DFT results

With r²SCAN with HSE06 band edges, we obtain for the iridium monosilicide/silicon(001) interface, with interfacial H (remark: this method failed its lab check) an n-SBH of 0.64 eV and a p-SBH of 0.48 eV.

With DFT-r2SCAN, we obtain for the Al(001)/Si(001) interface (remark: an idealized interface; this method failed its lab check) an n-type Schottky barrier height of 0.63 eV and a φ_B,p of 0.15 eV.

With r²SCAN with HSE06 band edges, we obtain for a crystalline Zr3TaC4 gate on a-ZrO2, with 7 interfacial O atoms per nm² (remark: a learned potential made the glass; doubtful) a p-SBH of 4.102 eV.

With r²SCAN+rVV10 with HSE06 band edges, we obtain for copper gallium telluride (103) with a tungsten ditelluride (001) overlayer (remark: this method failed a lab check: a barrier's change between two metals on one substrate) an n-SBH of 0.99 eV and a p-SBH of 0.21 eV.